Crystal & System & Theory & Remark & Favoured charge state with the Fermi level at the valence band edge of monoclinic HfO2 [e] & Stable charge state at E_F = E_CBM of monoclinic HfO2 [e] \\
\hline
interstitial H near the interface of monoclinic HfO2(001) on amorphous SiO2 & 4.4 Å into the amorphous SiO2 from interface 2, bonded to 1 O at charge +1, bonded to 1 Si at charge -1 & HSE06 & one site in one model; shallow levels aren't counted; its depth differs with its charge & 1 & -1 \\